Simulation summary

According to GGA-PBEsol, L12 MnNi₃ has a single-crystal elastic constant C12 of 161.6 GPa, a single-crystal elastic constant C44 of 150.8 GPa, a largest local spin magnetic moment μ_spin of 2.969 μB, a polycrystalline Poisson's ratio ν (Hill average) of 0.275, a polycrystalline P-wave velocity of 6.284 km/s and a transverse sound velocity vt of the polycrystalline aggregate of 3.499 km/s. Experiment gives MnNi3 (Pm-3m) an ordered moment of 3.18 μB (for Mn, ordered alloy, average Mn moment).